formula, symmetry, system, method, result
Zn₃Ca₂Ge, Pmc2₁, "(110) slab, film thickness 7.6 Å", DFT-r2SCAN, density of states N(E) averaged over approximately EF ± 0.2 eV 0.568 states/eV per atom
CuPt₃, R-3m, "(10-10) slab, film thickness 4.7 Å", DFT-HSE06, density of states N(E) averaged over approximately EF ± 0.2 eV 0.706 states/eV per atom
Hf4BiAsP2, P-6m2, "(11-20) surface, 9.3 Å film", DFT-PBEsol, density of states N(E) averaged over approximately EF ± 0.2 eV 0.473 states/eV per atom
MgAgZn2, I-4m2, -, DFT-PBEsol, density of states N(E) averaged over approximately EF ± 0.2 eV 0.246 states/eV per atom; ⟨vF⟩ 10.75 10⁵ m/s; Voigt–Reuss–Hill shear modulus 19.65 GPa; E_VRH 54.46 GPa; C11 99.03 GPa; C12 64.98 GPa